DFT results

revTPSS predicts that a (11-20)-oriented surface of CsTlO2 (space group R-3m) (5.3 Å thin film) (remark: doubtful: it includes the strain energy of another functional's geometry) has a specific surface energy of 0.28 J/m2. MACE-MPA-0 (machine-learned potential) gives a (10-11)-oriented surface of MgNi2In4 (space group R-3m) (3.7 Å thin film) a specific surface energy of 0.67 J/m2. r²SCAN gives a (10-10)-oriented surface of Sc6Sn2Si (space group P-62m) (6.6 Å thin film) a specific surface energy of 1.38 J/m2. PET-OMat-S (machine-learned potential) gives a (110)-oriented surface of YAgCuIn (space group F-43m) (9.5 Å thin film) a specific surface energy of 0.99 J/m2. N12 gives a (101)-oriented surface of Ti4GeSi (space group P4/mcc) (7.7 Å thin film) (remark: doubtful: it includes the strain energy of another functional's geometry) a specific surface energy of 2.35 J/m2. rev-vdW-DF2 gives a (001)-oriented surface of HfTi4N4 (space group I4/m) (8.4 Å thin film) (remark: doubtful: it includes the strain energy of another functional's geometry) a specific surface energy of 1.79 J/m2. r2SCAN+SOC predicts that a (001)-oriented surface of Zn2ZrGe2 (space group Cmcm) (7.6 Å thin film) (remark: doubtful: it includes the strain energy of another functional's geometry) has a specific surface energy of 1.27 J/m2. PET-OMat-S (machine-learned potential) predicts that a (100)-oriented surface of CaLa2As2 (space group P4/mbm) (12.0 Å thin film) has a specific surface energy of 1.06 J/m2. r2SCAN+rVV10 gives a (10-10)-oriented surface of PdNi2 (space group P-3m1) (9.0 Å thin film) (remark: doubtful: it includes the strain energy of another functional's geometry) a specific surface energy of 2.13 J/m2. EAM (force field) predicts that a (100)-oriented surface of CoNiCu (space group P4/nmm) (4.9 Å thin film) has a specific surface energy of 2.00 J/m2. optB86b-vdW predicts that a (100)-oriented surface of Ag2In2Sn (space group P4/mbm) (16.4 Å thin film) (remark: doubtful: it includes the strain energy of another functional's geometry) has a specific surface energy of 0.70 J/m2. PBEsol gives a (11-20)-oriented surface of NaMgCuF6 (space group P312) (7.7 Å thin film) a specific surface energy of 0.59 J/m2. PBEsol gives the (101) surface of FrAlGe (space group P4/nmm) (7.9 Å film) a specific surface energy of 0.43 J/m2. PBEsol gives a (010)-oriented surface of AuAlS2 (space group P2/c) (3.5 Å thin film) a specific surface energy of 0.17 J/m2. r²SCAN gives the (110) surface of IrRh4Al5 (space group P4/mmm) (8.4 Å film) a specific surface energy of 2.07 J/m2. LDA predicts that a (110)-oriented surface of Sn4BiTe5 (space group I4/m) (21.1 Å thin film) (remark: doubtful: it includes the strain energy of another functional's geometry) has a specific surface energy of 0.42 J/m2. r²SCAN gives the (110) surface of Sr2HgGe (space group Fm-3m) (10.9 Å film) a specific surface energy of 0.61 J/m2. r²SCAN gives a (110)-oriented surface of TiSnS4 (space group Imma) (5.0 Å thin film) a specific surface energy of 0.35 J/m2. PBEsol predicts that a (110)-oriented surface of CoPt3 (space group Pmmm) (4.4 Å thin film) has a specific surface energy of 1.94 J/m2. PBEsol predicts that a (001)-oriented surface of V4Al5 (space group I4/mmm) (3.5 Å thin film) has a specific surface energy of 2.02 J/m2. HSE06 gives a (100)-oriented surface of FrCuO2 (space group Cmcm) (11.0 Å thin film) a specific surface energy of 0.15 J/m2. LDA predicts that the (11-20) surface of YNi2CuGa4 (space group R-3m) (8.1 Å film) (remark: doubtful: it includes the strain energy of another functional's geometry) has a specific surface energy of 1.46 J/m2. HSE06 gives a (001)-oriented surface of Cs2PdH2 (space group Pnnm) (10.8 Å thin film) a specific surface energy of 0.17 J/m2. HISS predicts that a (10-11)-oriented surface of TaCo6Ge6 (space group P6/mmm) (11.2 Å thin film) (remark: doubtful: it includes the strain energy of another functional's geometry) has a specific surface energy of 2.03 J/m2.